Computed values

ωB97X-D3(BJ) predicts that gaseous AlH(OH)2⁺ (doublet, cation of: hydridodihydroxoaluminium) (remark: a structure keeps a stray imaginary mode) has a Hirshfeld charge of the aluminum atom of 0.99 e, a net Hirshfeld charge on the single-atom hydrogen ligand of the central aluminum of 0.10 e, an algebraically smallest sum of Hirshfeld atomic charges over one hydroxo ligand of -0.11 e, a most positive Hirshfeld (stockholder) charge on a coordinated OH group of 0.03 e, a Hirshfeld spin population on the Al atom of 0.17 and an unpaired spin population on the terminal H of the central Al from Hirshfeld analysis of 0.42. DFT (LDA) predicts that orthorhombic HfO2 (space group Pbca, antipolar) (coherent with the (111) plane of the polar phase at -1% biaxial strain, in its own most stable orientation) (remark: not checked against measurements) has an energy difference from the polar Pca2_1 film, E − E_film(Pca2_1) of -21.4 meV per formula unit. r2SCAN on r2SCAN+rVV10 geometries gives a Cl atom (bonded to Mo, and to 2 Ru of the surface; one of 2 alike) of intact adsorbed MoOCl4 on bare (110) face of RuAl (surface concentration Γ = 1.00 nm⁻²) (remark: at best metastable, as a reacted form is lower) a Q_Bader of Cl (ground state) of -0.50 e, a Cl Bader charge (core-hole state, incl. hole charge) of -0.04 e, an increase in the adsorbate's Bader electron population with the core hole (an overestimate of the charge transfer) of 0.69 and a range of initial-state Cl 2p3/2 core-level shifts among like atoms (max − min) of 0.19 eV. HSE06 on r2SCAN geometries predicts that an In atom (bonded to 6 O; 2.60 Å from the defect) at interstitial H (charge -1; as a hydroxyl; nearest metals Zn at 2.5 Å, In at 2.6 Å, In at 2.7 Å, In at 3.4 Å and In at 3.6 Å) in amorphous phase of In-Ga-Zn-O with 10:1:1 cation stoichiometry (remark: such values missed their lab check, which had only other elements; a learned potential made the glass; it may ionize in a larger cell; metals trap two of the electrons, and in HSE06 such forms are almost never as stable as charge +1; includes a lasting rearrangement of the glass) has a ¹¹⁵In NQCC (C_Q) of -157 MHz. rev-vdW-DF2 predicts that P in place of one Ti atom 3.1 Å below the Si/Ti-terminated TiSi(210) surface (axes b < c < a, P relaxes off the site) (remark: this method missed its lab check on pure metals; metastable, as a structure with a displaced host atom lies lower) has an E_subst for P replacing Ti, with μ(P) = E(PH3, gas) − (3/2)E(H2, gas) and μ(Ti) = E(solid Ti) per atom of 2.50 eV and a segregation energy E_seg with respect to the same type of site at a depth of 5.1 Å (negative if this site is favoured) of -0.67 eV. rev-vdW-DF2 predicts that SiH3 adsorbed on Si-terminated C54-TiSi2(111) precovered with 4.4 CH3CH(CH3)O per nm² (1.36 nm² cell) (remark: the surface itself rearranges; an adsorbed state may be short-lived; the layer has a lower arrangement that the search missed; the search may have missed a lower arrangement of the layer) has a shortest silicon-silicon bond from adsorbate to surface of 2.29 Å, a shortest Si–Ti bond length between adsorbate and surface of 2.70 Å, a shortest H–Ti bond length between adsorbate and surface of 1.89 Å and a longest silicon-hydrogen bond length in the adsorbate of 1.62 Å. r2SCAN+rVV10//rev-vdW-DF2 predicts that scission of surface-bound CCHOH into surface-bound CHC and OH on Ru(0001) (remark: not checked against measurements) has a reaction energy with each species adsorbed separately of -0.71 eV. transition-state theory on PBE0-D3(BJ) predicts that the gas-phase reaction HfI4 + HF → HfFI3 + HI (remark: not checked against measurements; the barrier from the reactants' complex may be much higher) has a log10(k′/s⁻¹), with k′ the pseudo-first-order rate constant at 100 Pa co-reactant and 200 °C of 2.8, a log10(k′/s⁻¹), with k′ the pseudo-first-order rate constant at 100 Pa co-reactant and 300 °C of 2.9 and a log10(k′/s⁻¹), with k′ the pseudo-first-order rate constant at 100 Pa co-reactant and 400 °C of 3.0. HISS predicts that interstitial O near the interface of amorphous HfO2 on amorphous InGaZn4O7 (7.1 Å into the amorphous InGaZn4O7 from interface 1, bonded to 1 In + 1 O + 1 Zn at charge 0, bonded to 1 Ga + 1 In + 1 Zn at charge -2, Fermi level at the VBM of amorphous InGaZn4O7, against O2 molecules) (remark: one site in one model; the defect moves or rebonds away from this site; not converged with the cell's size; not checked against measurements) has a defect formation energy in charge state -2 of 5.20 eV. rev-vdW-DF2 gives Ti(HBr)N adsorbed on N/Ti-terminated TiN(100) (remark: some starts fell apart, so it may be short-lived) a shortest Ti–N bond length between adsorbate and surface of 1.93 Å, a shortest titanium-titanium bond from adsorbate to surface of 2.74 Å, a shortest N–Ti bond length between adsorbate and surface of 1.88 Å, a length of the Ti–Br bond in the adsorbed state of 2.67 Å, a length of the Br–H bond in the adsorbed state of 1.51 Å and a length of the Ti–N bond in the adsorbed state of 1.75 Å. ωB97M-V//ωB97X-D3(BJ) predicts that the gas-phase dissociation TiCpH⁻ → TiCp + H⁻ (remark: not checked against measurements; a ground state's spin is unsure; more diffuse functions might bind the anion more) has a dissociation energy D_0 of 2.67 eV. harmonic transition-state theory on RPBE//rev-vdW-DF2 gives the reaction CH2CCHC* → CH2CCC* + H* on Co/Si-terminated CoSi(100) a 200 °C forward rate constant, log10(k/s⁻¹) of 0.0, a 300 °C forward rate constant, log10(k/s⁻¹) of 2.3, a 400 °C forward rate constant, log10(k/s⁻¹) of 3.9 and a base-10 logarithm of the per-site reverse rate constant in s⁻¹ at 300 °C and unit coverages of 8.1.